First-principles data

Q: What does r2SCAN0 give for LiAlO2 (Pna21) (on the lattice of LiGaO2)?
A: The calculated E_gap is 7.58 eV.

Q: What does DFT (PBEsol) give for BaCaMg4P4 (#10) ((100) in-plane biaxial strain of +3%)?
A: The calculated lowest direct bandgap is 1.079 eV.